- a free-standing (100) film of 10 cation layers cut from rutile (P42/mnm) TiO2, bare: r2SCAN+rVV10 (remark: not checked against measurements) interlayer separation Δz between cation planes 1 and 2 (plane 1 on the higher-vacuum-level side) 2.240 angstrom, interlayer separation Δz between cation planes 2 and 3 (plane 1 on the higher-vacuum-level side) 2.333 angstrom, interlayer separation Δz between cation planes 3 and 4 (plane 1 on the higher-vacuum-level side) 2.275 angstrom, interlayer separation Δz between cation planes 4 and 5 (plane 1 on the higher-vacuum-level side) 2.308 angstrom, interlayer separation Δz between cation planes 5 and 6 (plane 1 on the higher-vacuum-level side) 2.280 angstrom, interlayer separation Δz between cation planes 6 and 7 (plane 1 on the higher-vacuum-level side) 2.308 angstrom
- a free-standing (100) film of 12 cation layers cut from monoclinic (P21/c) ZrO2, bare: r2SCAN+rVV10 (remark: not checked against measurements) eff. coordination no., cation layer 1 from the surface, avg. of both faces 5.2, eff. coordination no., cation layer 2 from the surface, avg. of both faces 6.7, eff. coordination no., cation layer 3 from the surface, avg. of both faces 6.7, eff. coordination no., cation layer 4 from the surface, avg. of both faces 6.7, eff. coordination no., cation layer 5 from the surface, avg. of both faces 6.7, eff. coordination no., cation layer 6 from the surface, avg. of both faces 6.7
- the reaction SiCl* → Cl* + Si* on Si-terminated HfSi(210) (axes b < c < a): rev-vdW-DF2 (remark: not checked against measurements) ΔE_rxn (species adsorbed separately) -0.46 eV
- In-Ga-Zn oxide (amorphous, 1:3:2 metal atomic ratio), In atom (bonded to 5 O at 2.05 to 2.25 Å), quenched sample no. 5, free of defects: r2SCAN (remark: such values missed their lab check, which had only other elements; a learned potential made the glass; the sign means little, as η is near 1) ¹¹⁵In quadrupolar coupling constant C_Q -251 MHz, quadrupolar asymmetry parameter ηQ 0.94
- amorphous In-Ga oxide (In:Ga = 1:5), O atom (neighbours Ga at 1.90 Å (which has 4 O), Ga at 1.93 Å (4 O), Ga at 1.98 Å (4 O); 3.88 Å from the defect) at an O vacancy (charge +2; the missing O was bonded to 3 Ga; nearest metals Ga at 2.0 Å, Ga at 2.1 Å, Ga at 2.5 Å, In at 3.0 Å and Ga at 3.3 Å): LAK on r2SCAN geometries (remark: such values missed their lab check; a learned potential made the glass) ¹⁷O NMR quadrupolar coupling parameter C_Q 2.82 MHz, quadrupolar asymmetry parameter ηQ 0.68
- TiAl3 [I4/mmm], Ir on Ti's site, rich limits set by the pure elements or spontaneous vacancies, ignoring other compounds: r2SCAN (remark: not checked against measurements) solution energy of Ir under Ti-rich conditions, relative to bulk Ir 0.13 eV, solution energy of Ir under Al-rich conditions, relative to bulk Ir -1.61 eV
- gas-phase reaction AuMe3(PF3) → AuMe3 + PF3: r2SCAN-D4//PBE0-D3(BJ) (remark: this method missed its lab check) bond dissociation enthalpy at 298 K 121.1 kJ/mol
- WC(40-43) twin GB (WC prototype): RPBE (remark: not checked against measurements) excess energy of the grain boundary per unit area 3.348 J/m2
- amorphous InGaZnO4 (cooled at 270 K/ps), In atom (bonded to 6 O; 2.87 Å from the defect) at an O vacancy holding two H (charge +2; as one H on metal and a hydroxyl; the missing O was bonded to 2 In and 2 Zn; nearest metals Zn at 1.7 Å, Zn at 1.9 Å, In at 2.9 Å, In at 3.4 Å and Ga at 3.5 Å): HSE06 on r2SCAN geometries (remark: such values missed their lab check, which had only other elements; a learned potential made the glass; includes a lasting rearrangement of the glass) ¹¹⁵In quadrupolar coupling constant C_Q 296 MHz
- gaseous Ca(O2CH)⁻, anion of: (formato)calcium: ωB97M-V//ωB97X-D3(BJ) spin multiplicity of the ground state 1
- bixbyite In2O3 [Ia-3, cubic], C at the O position (C_O), under the most favourable growth conditions for the dopant, Δμ_C = 0 eV and Δμ_O = -3.07 eV relative to the elemental phases: r2SCAN with HSE06 band edges (remark: an unsure finite-size correction; not checked against measurements) defect formation energy ΔHD,q (q = +4, EF = EV) -4.75 eV
- SiO2(101) (α-cristobalite) with a surface hydroxyl density of 4.9 nm⁻² in the form of single silanols, etch step (*NH)(*O)2SiF + HF(g) + H2O(g) → (*O)2SiF2···*NH2 + H2O(g) (HF adding across the Si-N back bond, with H2O as the proton's relay; NH in place of one of the site's O neighbours), lateral cell area of 1.63 nm²: r2SCAN+rVV10 QTAIM charge of the reacting Si atom in the transition state 3.35 e, QTAIM charge of the reacting N atom in the transition state -1.91 e, QTAIM charge of the reacting F atom in the transition state -0.85 e, QTAIM charge of the reacting O atom in the transition state -1.22 e